DFT results

monoclinic Zn2Rb2OS2 (C2/m), neutral missing S atom (VS), supercell size: 28 atoms, reference: pure elements; LDA (remark: doubtful: it includes the strain energy of another functional's geometry); defect formation energy: 4.2 eV
YScTe4 (C2/c); r2SCAN; volume: 30 Å³ per atom
monoclinic PtHfSe2Te2 (Cm), nanosheet, 3-layer slab; rVV10 (remark: doubtful); work function: 5.0 eV
orthorhombic Zn3BeS2Se2 (Cmm2), neutral missing Se atom (VSe), supercell size: 32 atoms, reference: pure elements; r2SCAN+D3(BJ)-ATM; defect formation energy: 3.6 eV
Ti2Ru3Ir3Al4 (Imm2); r2SCAN+rVV10; density of states within about 0.4 eV of the Fermi level: 0.246 states/eV per atom
trigonal Cd2MgS2Te (P3m1), (11-20) facet, film 4.2 angstroms in thickness; HISS+SOC; calculated smallest direct gap: 3.602 eV
L12 AgPt3; SG4; density of states within about 0.4 eV of the Fermi level: 0.869 states/eV per atom
tetragonal GeS2 (I-42d), Ge-site Ir (IrGe), substitution level 1/10; PBEsol; calculated gap between filled and empty levels: 0.000 eV
tetragonal Hf3Si2 (P4/mbm), Hf-site Ru (RuHf) (4-fold site), substitution level 1/24; r2SCAN; density of states within about 0.4 eV of the Fermi level: 0.584 states/eV per atom
cubic PuB12 (Fm-3m), (0 0 1) facet, film 11.1 angstroms in thickness; LDA; work function: 5.3 eV
Hf3Nb6Al5Hg (Pmc21), far pair; HSEsol; density of states within about 0.4 eV of the Fermi level: 0.566 states/eV per atom
Ni2AuSn2Sb2 (R-3m); SG4; density of states within about 0.2 eV of the Fermi level: 0.510 states/eV per atom
tetragonal ZnPd2V (P4/mmm), (1 1 0) facet, film 5.8 angstroms in thickness; HSE06 (remark: doubtful: it includes the strain energy of another functional's geometry); surface energy: 1.7 J/m²
orthorhombic AlIn4As2Sb3 (Imm2), (1 0 0) facet, film 4.4 angstroms in thickness; LDA (remark: doubtful: it includes the strain energy of another functional's geometry); surface energy: 0.5 J/m²
triclinic Au2GeBi2 (P-1); PBEsol; lowest optical phonon at the zone centre (negative if imaginary): 23.18 cm⁻¹
orthorhombic ZnSiO3 (Pnc2), (0 1 0) facet, film 7.2 angstroms in thickness; optB88-vdW (remark: doubtful: it includes the strain energy of another functional's geometry); surface energy: 1.2 J/m²